Relaxed structures from a DFT study of interstitial N at the Si core of the Frank partial of vacancy type in SiC (P63mc)

They can include metastable forms and reference structures, such as a clean host or a free molecule. Learned potentials proposed many of the starting structures, and made any amorphous part.

The defect in the dipole's cell (C360NSi360, charge -1), relaxed in r2SCAN:
721
Lattice="15.9459 -19.0004 0.0069 16.0182 19.0004 0.1043 0 0 12.3107" pbc="T T T"
Si 21.267 -10.876 0.048
C 15.937 -9.081 0.034
Si 14.18 -8.371 0.027
Si 19.48 -8.429 0.048
C 14.201 -6.492 0.047
C 21.262 -8.984 0.056
Si 24.804 -8.027 0.073
C 19.495 -6.541 0.065
C 24.817 -6.153 0.072
Si 15.987 -5.931 0.06
Si 21.252 -5.85 0.069
C 16.035 -4.06 0.086
C 21.276 -3.989 0.084
C 10.713 -3.709 0.061
Si 17.799 -3.434 0.085
Si 12.552 -3.337 0.09
Si 23.017 -3.287 0.074
C 17.864 -1.562 0.102
Si 16.126 -0.933 0.123
Si 21.313 -0.905 0.077
C 16.105 0.932 0.137
C 21.189 0.928 0.104
Si 19.48 1.559 0.11
C 8.983 2.864 0.115
C 14.283 3.41 0.14
C 19.469 3.431 0.107
Si 10.728 3.746 0.143
Si 21.229 4.003 0.093
Si 16.023 4.057 0.121
C 10.685 5.605 0.109
Si 7.115 5.749 0.066
C 16.005 5.93 0.104
C 21.265 5.863 0.09
Si 12.455 6.374 0.108
Si 17.768 6.571 0.095
C 7.129 7.658 0.066
C 12.468 8.252 0.093
C 17.769 8.463 0.084
Si 10.66 8.684 0.086
Si 15.994 9.074 0.086
C 10.667 10.566 0.071
C 12.689 -1.511 0.163
Si 10.98 -0.87 0.22
Si 14.376 1.55 0.173
C 11.038 0.919 0.276
Si 9.219 1.022 0.388
Si 6.354 0.23 1.226
C 8.002 -3.319 1.409
Si 4.463 -2.308 1.43
C 4.495 -0.359 1.358
C 16.777 -16.763 1.492
C 18.614 -14.204 1.528
C 13.2 -14.089 1.523
Si 15.007 -13.52 1.528
C 15.032 -11.591 1.549
C 9.727 -11.106 1.531
Si 13.28 -10.835 1.545
C 7.948 -8.386 1.51
Si 11.516 -8.151 1.544
C 6.17 -5.675 1.484
Si 7.975 -5.226 1.468
C 2.637 -2.906 1.462
Si 0.792 0.313 1.455
C 6.346 2.285 1.482
Si 2.658 2.873 1.482
Si 20.403 -13.517 1.551
C 20.402 -11.585 1.576
Si 18.607 -10.997 1.564
C 18.603 -9.096 1.58
C 13.267 -8.938 1.558
C 23.933 -8.74 1.605
Si 16.833 -8.46 1.576
Si 22.137 -8.277 1.596
C 16.851 -6.569 1.596
C 22.158 -6.393 1.605
C 11.524 -6.267 1.557
Si 18.618 -5.932 1.603
Si 13.344 -5.834 1.587
Si 23.92 -5.626 1.609
C 18.654 -4.06 1.621
C 13.401 -3.984 1.625
C 23.957 -3.749 1.613
Si 15.186 -3.418 1.63
Si 20.406 -3.396 1.62
Si 9.821 -3.012 1.604
C 29.137 -2.961 1.604
Si 25.692 -2.842 1.61
C 20.472 -1.536 1.632
N 25.669 -1.057 1.609
Si 18.714 -0.929 1.644
Si 23.93 -0.825 1.619
C 30.905 -0.325 1.587
Si 27.145 0.098 1.607
C 23.78 0.939 1.621
Si 22.018 1.516 1.641
C 27.245 2.399 1.615
Si 29.118 2.939 1.612
Si 8.034 3.308 1.629
C 22.057 3.364 1.636
Si 23.854 3.789 1.625
Si 18.626 4.061 1.648
C 8.026 5.219 1.616
C 23.917 5.643 1.624
C 13.368 5.841 1.65
C 18.633 5.936 1.636
Si 25.743 5.987 1.628
Si 9.775 6.099 1.641
Si 15.123 6.534 1.642
Si 20.41 6.514 1.63
C 9.798 7.983 1.627
Si 7.984 8.381 1.607
C 15.124 8.42 1.628
C 20.416 8.396 1.621
Si 23.994 8.721 1.622
Si 13.331 8.938 1.628
Si 18.656 9.076 1.621
C 13.326 10.835 1.615
C 18.646 10.975 1.61
Si 11.519 11.296 1.61
Si 22.206 11.414 1.608
Si 16.864 11.628 1.61
C 11.512 13.205 1.605
C 16.85 13.549 1.599
Si 13.235 14.071 1.603
Si 18.646 14.17 1.589
Si 14.99 16.738 1.587
C 15.273 -1.553 1.665
Si 13.547 -0.915 1.699
C 13.558 0.927 1.726
C 18.651 0.934 1.657
Si 16.928 1.564 1.675
C 11.672 3.321 1.692
C 16.879 3.442 1.662
Si 13.403 3.99 1.677
C 9.95 -1.18 1.789
Si 11.821 1.507 1.789
C 8.763 -0.071 2.037
C 7.284 -0.562 2.608
Si 7.185 -2.512 2.904
Si 3.567 0.303 2.932
Si 15.858 -16.113 3.034
Si 8.851 -7.851 3.048
C 8.837 -5.95 3.024
Si 5.319 -4.949 3.016
C 5.351 -3.004 2.978
C 1.725 -0.331 2.98
C 3.584 2.235 3.011
Si 5.401 2.908 3.031
C 15.904 -14.187 3.061
Si 17.705 -13.562 3.069
Si 12.367 -13.32 3.064
C 17.715 -11.641 3.096
C 12.381 -11.397 3.081
Si 15.938 -10.98 3.09
Si 21.267 -10.876 3.12
Si 10.636 -10.576 3.071
C 15.937 -9.081 3.107
C 21.262 -8.984 3.125
C 10.603 -8.681 3.077
Si 14.18 -8.371 3.102
Si 19.48 -8.429 3.122
Si 24.804 -8.027 3.143
C 14.201 -6.491 3.123
C 19.495 -6.541 3.137
C 24.817 -6.152 3.146
Si 15.987 -5.931 3.136
Si 21.253 -5.85 3.143
Si 10.666 -5.574 3.095
C 10.713 -3.709 3.139
Si 29.97 0.325 3.136
C 30.041 2.277 3.144
C 5.381 4.872 3.082
Si 7.115 5.749 3.143
C 7.129 7.658 3.142
C 21.308 10.848 3.149
Si 19.543 11.584 3.146
C 14.161 13.481 3.145
C 19.535 13.505 3.13
Si 15.94 14.179 3.138
C 15.919 16.106 3.127
Si 17.738 16.745 3.106
Si 26.544 -5.271 3.155
C 16.035 -4.06 3.163
C 21.276 -3.99 3.151
Si 17.799 -3.434 3.163
C 26.543 -3.356 3.164
Si 12.552 -3.337 3.168
Si 23.018 -3.288 3.155
Si 28.212 -2.38 3.176
C 17.864 -1.562 3.186
C 12.69 -1.511 3.242
C 23.108 -1.43 3.183
Si 16.126 -0.933 3.204
Si 21.316 -0.904 3.187
C 28.106 -0.36 3.17
C 16.105 0.931 3.223
C 21.199 0.928 3.188
Si 19.487 1.558 3.198
C 8.983 2.863 3.193
C 24.663 3.156 3.204
Si 26.504 3.283 3.161
C 14.283 3.41 3.219
C 19.471 3.431 3.187
Si 10.728 3.746 3.221
Si 21.231 4 3.182
Si 16.023 4.057 3.202
C 26.591 5.229 3.162
C 10.685 5.605 3.187
C 16.005 5.93 3.184
C 21.266 5.861 3.17
Si 23.069 6.332 3.166
Si 12.455 6.374 3.186
Si 17.768 6.571 3.176
C 23.075 8.209 3.161
C 12.468 8.252 3.17
C 17.769 8.463 3.163
Si 10.66 8.684 3.164
Si 21.321 8.957 3.159
Si 15.994 9.074 3.164
C 10.667 10.566 3.151
C 15.98 10.976 3.152
Si 14.182 11.544 3.152
Si 10.98 -0.87 3.298
Si 14.376 1.55 3.255
C 11.038 0.918 3.354
Si 24.258 1.39 3.413
Si 9.219 1.022 3.466
Si 6.354 0.23 4.304
C 4.495 -0.358 4.436
Si 7.976 -5.225 4.545
C 8.003 -3.319 4.486
C 2.637 -2.905 4.541
Si 4.463 -2.307 4.508
Si 0.794 0.316 4.534
C 16.779 -16.76 4.567
C 18.615 -14.202 4.605
C 13.23 -14.048 4.6
Si 15.025 -13.497 4.605
Si 20.404 -13.516 4.627
C 15.042 -11.577 4.627
C 9.733 -11.097 4.609
Si 18.608 -10.996 4.64
Si 13.285 -10.829 4.621
C 13.268 -8.934 4.634
C 7.949 -8.385 4.588
Si 11.517 -8.15 4.621
C 11.524 -6.267 4.634
C 6.171 -5.674 4.561
C 6.346 2.286 4.56
Si 2.659 2.875 4.558
C 20.403 -11.584 4.651
C 18.603 -9.096 4.655
C 23.931 -8.741 4.681
Si 16.833 -8.459 4.651
Si 22.124 -8.297 4.673
C 16.851 -6.569 4.671
C 22.129 -6.43 4.682
Si 18.619 -5.934 4.679
Si 13.344 -5.834 4.664
Si 23.878 -5.701 4.687
C 18.655 -4.063 4.696
C 13.401 -3.984 4.702
C 23.861 -3.887 4.689
Si 15.186 -3.419 4.707
Si 20.408 -3.399 4.696
Si 9.821 -3.012 4.681
Si 25.511 -2.966 4.681
C 29.148 -2.965 4.703
C 15.273 -1.554 4.744
C 20.473 -1.542 4.721
Si 24.225 -1.09 4.686
Si 18.72 -0.932 4.728
C 30.911 -0.321 4.667
C 25.28 0.461 4.682
Si 27.189 0.513 4.679
C 18.668 0.931 4.741
Si 22.159 1.532 4.691
C 27.365 2.506 4.689
Si 29.178 3.011 4.689
Si 8.033 3.308 4.707
C 16.883 3.44 4.741
C 22.073 3.389 4.721
Si 23.862 3.839 4.737
Si 18.632 4.057 4.731
C 8.026 5.219 4.693
C 23.923 5.678 4.717
C 13.367 5.84 4.728
C 18.635 5.934 4.716
Si 25.752 6 4.706
Si 9.774 6.098 4.718
Si 15.122 6.534 4.721
Si 20.412 6.509 4.712
C 9.798 7.982 4.704
Si 7.984 8.38 4.683
C 15.124 8.42 4.706
C 20.417 8.394 4.7
Si 23.995 8.723 4.701
Si 13.331 8.938 4.706
Si 18.657 9.076 4.7
C 13.325 10.835 4.693
C 18.646 10.975 4.688
Si 11.517 11.297 4.691
Si 22.207 11.415 4.686
Si 16.864 11.628 4.689
C 11.511 13.208 4.689
C 16.851 13.549 4.678
Si 13.237 14.071 4.689
Si 18.647 14.17 4.667
Si 14.995 16.741 4.672
Si 13.548 -0.916 4.778
C 13.559 0.926 4.806
Si 16.941 1.563 4.757
C 11.672 3.321 4.771
Si 13.403 3.989 4.755
C 9.949 -1.18 4.867
Si 11.822 1.506 4.867
C 8.762 -0.071 5.115
C 7.283 -0.562 5.686
Si 7.185 -2.512 5.981
Si 3.567 0.304 6.011
C 14.044 -16.699 6.118
Si 15.871 -16.103 6.115
C 15.914 -14.176 6.14
Si 17.711 -13.558 6.148
Si 12.384 -13.299 6.143
Si 10.64 -10.571 6.15
Si 8.852 -7.849 6.125
C 8.838 -5.949 6.102
Si 5.319 -4.948 6.093
C 5.352 -3.003 6.055
C 1.726 -0.329 6.059
C 3.584 2.236 6.088
Si 5.4 2.909 6.108
C 17.72 -11.638 6.174
C 12.389 -11.383 6.159
Si 15.943 -10.972 6.169
Si 21.266 -10.881 6.2
C 15.939 -9.076 6.186
C 21.257 -8.993 6.206
C 10.604 -8.677 6.155
Si 14.181 -8.369 6.179
Si 19.478 -8.432 6.201
Si 24.804 -8.036 6.224
C 14.201 -6.49 6.2
C 19.488 -6.545 6.217
C 24.81 -6.167 6.225
Si 15.988 -5.931 6.214
Si 21.245 -5.859 6.222
Si 10.666 -5.573 6.173
Si 26.531 -5.26 6.228
C 16.037 -4.061 6.241
C 21.263 -3.996 6.233
C 10.713 -3.709 6.217
Si 17.802 -3.436 6.241
Si 12.552 -3.338 6.245
Si 23.004 -3.308 6.229
C 26.504 -3.331 6.226
Si 28.177 -2.337 6.224
C 23.165 -1.421 6.232
Si 21.362 -0.898 6.246
C 28.09 -0.279 6.214
Si 29.97 0.345 6.207
C 24.715 3.113 6.239
Si 26.545 3.323 6.233
C 5.38 4.873 6.159
C 26.609 5.254 6.242
Si 7.115 5.748 6.22
Si 23.069 6.343 6.25
C 7.128 7.657 6.22
C 23.074 8.217 6.242
C 12.468 8.251 6.248
C 17.768 8.463 6.24
Si 10.661 8.681 6.242
Si 21.321 8.96 6.237
Si 15.993 9.074 6.242
C 10.667 10.561 6.228
C 21.308 10.851 6.226
C 15.98 10.976 6.23
Si 14.182 11.545 6.231
Si 19.543 11.586 6.224
C 14.163 13.48 6.225
C 19.536 13.506 6.208
Si 15.941 14.18 6.217
C 15.922 16.108 6.207
Si 17.739 16.746 6.185
C 17.867 -1.564 6.265
C 12.688 -1.512 6.319
Si 16.129 -0.935 6.283
C 16.113 0.929 6.301
C 21.273 0.923 6.255
Si 24.476 1.265 6.295
Si 14.381 1.549 6.333
Si 19.54 1.547 6.269
C 8.982 2.863 6.271
C 14.284 3.409 6.296
C 19.482 3.423 6.266
Si 10.727 3.745 6.298
Si 21.244 3.985 6.265
Si 16.024 4.056 6.279
C 10.684 5.604 6.264
C 16.005 5.93 6.261
C 21.27 5.856 6.253
Si 12.454 6.373 6.264
Si 17.767 6.57 6.253
Si 10.979 -0.87 6.375
C 11.037 0.918 6.432
Si 9.218 1.022 6.544
Si 6.354 0.23 7.382
C 4.495 -0.358 7.513
C 16.783 -16.757 7.647
C 6.171 -5.673 7.639
Si 7.976 -5.225 7.623
C 8.003 -3.318 7.564
C 2.64 -2.905 7.618
Si 4.464 -2.307 7.585
Si 0.792 0.319 7.611
C 6.345 2.286 7.638
Si 2.661 2.876 7.638
C 18.617 -14.201 7.684
C 13.239 -14.037 7.679
Si 15.032 -13.49 7.684
Si 20.404 -13.517 7.707
C 15.046 -11.571 7.705
C 20.403 -11.586 7.731
C 9.733 -11.094 7.687
Si 18.609 -10.996 7.72
Si 13.289 -10.824 7.701
C 18.602 -9.096 7.735
C 13.27 -8.931 7.714
Si 16.833 -8.458 7.731
C 7.95 -8.38 7.665
Si 11.517 -8.149 7.7
C 11.524 -6.266 7.713
Si 13.344 -5.834 7.742
C 30.904 -0.314 7.743
Si 18.648 14.171 7.744
Si 14.985 16.748 7.743
C 23.929 -8.745 7.761
Si 22.123 -8.301 7.751
C 16.85 -6.568 7.751
C 22.126 -6.434 7.76
Si 18.618 -5.934 7.758
Si 23.875 -5.704 7.764
C 18.655 -4.062 7.776
C 13.402 -3.985 7.78
C 23.854 -3.887 7.769
Si 15.187 -3.419 7.785
Si 20.408 -3.395 7.775
Si 9.821 -3.012 7.759
Si 25.502 -2.958 7.767
C 29.126 -2.943 7.76
C 15.271 -1.556 7.82
C 20.497 -1.537 7.788
Si 24.239 -1.07 7.77
Si 18.737 -0.933 7.799
C 25.355 0.45 7.762
Si 27.223 0.526 7.76
C 18.693 0.929 7.812
Si 22.264 1.483 7.8
Si 16.957 1.562 7.83
C 27.379 2.527 7.77
Si 29.19 3.025 7.768
Si 8.033 3.308 7.784
C 11.672 3.321 7.848
C 16.885 3.439 7.816
C 22.103 3.353 7.791
Si 23.885 3.805 7.777
Si 13.403 3.989 7.832
Si 18.634 4.053 7.802
C 8.025 5.219 7.772
C 23.934 5.659 7.779
C 13.367 5.84 7.805
C 18.634 5.933 7.791
Si 25.756 6.005 7.782
Si 9.774 6.097 7.796
Si 15.122 6.535 7.797
Si 20.41 6.512 7.784
C 9.797 7.98 7.782
Si 7.983 8.377 7.762
C 15.123 8.42 7.783
C 20.415 8.396 7.776
Si 23.996 8.73 7.778
Si 13.329 8.938 7.784
Si 18.656 9.077 7.776
C 13.323 10.836 7.77
C 18.646 10.975 7.765
Si 11.515 11.3 7.765
Si 22.207 11.417 7.763
Si 16.865 11.628 7.766
C 11.505 13.215 7.76
C 16.854 13.549 7.754
Si 13.229 14.082 7.758
C 9.949 -1.18 7.945
Si 13.546 -0.916 7.854
C 13.557 0.925 7.881
Si 11.821 1.506 7.944
C 8.762 -0.071 8.193
C 7.283 -0.562 8.764
C 5.352 -3.004 9.133
Si 7.185 -2.512 9.059
C 1.725 -0.329 9.135
Si 3.567 0.304 9.088
C 14.044 -16.699 9.199
Si 15.87 -16.104 9.194
C 15.914 -14.177 9.219
Si 17.711 -13.558 9.228
Si 12.383 -13.301 9.221
C 12.388 -11.384 9.236
Si 15.943 -10.972 9.249
Si 10.639 -10.571 9.228
C 10.604 -8.677 9.234
Si 8.852 -7.849 9.204
C 8.838 -5.949 9.18
Si 5.319 -4.948 9.172
Si 24.481 1.264 9.222
C 3.584 2.236 9.168
Si 5.4 2.909 9.188
C 5.38 4.873 9.239
C 17.719 -11.638 9.253
Si 21.266 -10.881 9.279
C 15.939 -9.076 9.266
C 21.257 -8.993 9.286
Si 14.181 -8.369 9.26
Si 19.478 -8.432 9.28
Si 24.804 -8.036 9.302
C 14.201 -6.49 9.28
C 19.488 -6.545 9.296
C 24.81 -6.167 9.303
Si 15.988 -5.931 9.293
Si 21.245 -5.859 9.3
Si 10.666 -5.573 9.252
Si 26.53 -5.26 9.305
C 16.036 -4.061 9.32
C 21.263 -3.996 9.313
C 10.713 -3.709 9.294
Si 17.802 -3.436 9.318
Si 12.552 -3.338 9.323
Si 23.004 -3.308 9.309
C 26.503 -3.331 9.307
Si 28.176 -2.337 9.297
C 17.866 -1.564 9.333
C 23.165 -1.421 9.314
Si 21.363 -0.898 9.329
C 28.087 -0.279 9.303
Si 29.969 0.345 9.292
C 21.275 0.925 9.348
Si 19.539 1.549 9.349
C 8.982 2.863 9.348
C 24.71 3.11 9.313
Si 26.543 3.321 9.314
C 19.482 3.424 9.338
Si 21.242 3.988 9.318
C 26.607 5.252 9.321
C 10.684 5.604 9.342
Si 7.115 5.748 9.299
C 16.005 5.93 9.337
C 21.27 5.857 9.317
Si 23.069 6.343 9.309
Si 12.455 6.373 9.341
Si 17.767 6.57 9.328
C 7.128 7.657 9.299
C 23.074 8.216 9.313
C 12.468 8.251 9.326
C 17.768 8.463 9.317
Si 10.661 8.681 9.318
Si 21.321 8.96 9.312
Si 15.993 9.074 9.319
C 10.667 10.561 9.304
C 21.308 10.85 9.303
C 15.98 10.976 9.307
Si 14.182 11.544 9.304
Si 19.543 11.585 9.301
C 14.163 13.48 9.292
C 19.536 13.505 9.286
Si 15.941 14.18 9.289
C 15.922 16.108 9.276
Si 17.739 16.746 9.259
C 12.688 -1.512 9.397
Si 16.129 -0.935 9.354
C 16.111 0.929 9.369
Si 14.38 1.549 9.405
C 14.284 3.409 9.373
Si 10.727 3.745 9.376
Si 16.024 4.056 9.354
Si 10.979 -0.87 9.453
C 11.037 0.918 9.509
Si 9.218 1.022 9.621
Si 6.354 0.23 10.46
C 8.003 -3.319 10.642
C 4.495 -0.358 10.591
C 16.778 -16.76 10.728
C 7.949 -8.385 10.743
C 6.171 -5.674 10.717
Si 7.975 -5.225 10.701
C 2.637 -2.905 10.695
Si 4.463 -2.307 10.663
Si 0.794 0.316 10.689
C 6.346 2.286 10.716
Si 2.659 2.875 10.717
C 18.615 -14.202 10.763
C 13.229 -14.049 10.757
Si 15.025 -13.498 10.762
Si 20.403 -13.517 10.786
C 15.042 -11.577 10.783
C 20.403 -11.584 10.811
C 9.733 -11.098 10.764
Si 18.608 -10.996 10.8
Si 13.285 -10.83 10.781
C 18.603 -9.096 10.815
C 13.268 -8.935 10.793
C 23.93 -8.741 10.841
Si 16.833 -8.46 10.811
Si 22.124 -8.297 10.829
Si 11.517 -8.151 10.779
C 16.851 -6.569 10.831
C 22.129 -6.43 10.839
C 11.524 -6.267 10.791
Si 18.619 -5.934 10.838
Si 13.344 -5.834 10.82
Si 23.878 -5.701 10.841
C 23.86 -3.887 10.848
Si 9.821 -3.012 10.837
C 29.148 -2.965 10.817
C 30.91 -0.321 10.819
C 25.267 0.464 10.848
Si 27.183 0.513 10.844
Si 29.177 3.01 10.846
Si 23.859 3.837 10.823
C 8.026 5.219 10.85
C 23.923 5.676 10.841
Si 7.984 8.38 10.841
C 13.325 10.835 10.846
C 18.646 10.975 10.842
Si 11.518 11.296 10.84
Si 22.207 11.415 10.841
Si 16.864 11.628 10.843
C 11.512 13.207 10.831
C 16.851 13.549 10.83
Si 13.237 14.071 10.827
Si 18.647 14.17 10.821
Si 14.994 16.741 10.813
C 18.655 -4.063 10.856
C 13.401 -3.985 10.858
Si 15.186 -3.418 10.862
Si 20.408 -3.399 10.854
Si 25.511 -2.967 10.854
C 15.273 -1.554 10.895
C 20.472 -1.542 10.853
Si 24.223 -1.093 10.859
Si 13.547 -0.916 10.931
Si 18.719 -0.932 10.869
C 18.665 0.932 10.88
Si 22.135 1.539 10.915
Si 16.939 1.563 10.901
C 27.362 2.504 10.851
Si 8.033 3.308 10.862
C 11.672 3.321 10.925
C 16.882 3.441 10.892
C 22.068 3.393 10.862
Si 13.403 3.989 10.909
Si 18.631 4.058 10.875
C 13.367 5.84 10.883
C 18.634 5.935 10.866
Si 25.751 5.998 10.86
Si 9.774 6.098 10.874
Si 15.123 6.534 10.875
Si 20.412 6.51 10.857
C 9.798 7.982 10.86
C 15.124 8.42 10.861
C 20.417 8.394 10.852
Si 23.994 8.722 10.855
Si 13.331 8.938 10.861
Si 18.657 9.076 10.853
C 9.949 -1.18 11.022
C 13.558 0.926 10.957
Si 11.822 1.507 11.02
C 8.762 -0.071 11.27
C 7.283 -0.562 11.842
Si 7.185 -2.512 12.137
Si 24.248 1.389 12.133
Si 5.319 -4.949 12.249
C 5.351 -3.004 12.211
C 1.725 -0.331 12.213
Si 3.567 0.303 12.166
C 3.584 2.235 12.245
Si 15.858 -16.113 12.274
C 15.904 -14.187 12.297
Si 17.705 -13.562 12.306
Si 12.366 -13.321 12.3
C 17.715 -11.641 12.331
C 12.381 -11.398 12.314
Si 15.937 -10.98 12.328
Si 10.636 -10.577 12.307
C 10.603 -8.681 12.312
Si 8.851 -7.851 12.282
C 8.837 -5.951 12.258
Si 10.665 -5.574 12.329
Si 28.211 -2.381 12.345
C 28.101 -0.36 12.347
Si 5.401 2.908 12.265
C 5.381 4.872 12.316
Si 17.738 16.745 12.338
Si 26.544 -5.273 12.378
C 26.544 -3.359 12.368
C 23.107 -1.428 12.366
Si 29.969 0.324 12.362
C 30.04 2.277 12.381
C 24.661 3.153 12.351
Si 26.502 3.282 12.387
C 26.59 5.227 12.4
Si 23.068 6.332 12.394
C 23.075 8.208 12.394
Si 21.321 8.956 12.39
C 21.308 10.848 12.381
C 15.98 10.976 12.384
Si 14.182 11.544 12.383
Si 19.543 11.584 12.379
C 14.161 13.481 12.373
C 19.535 13.505 12.363
Si 15.94 14.178 12.368
C 15.919 16.106 12.356
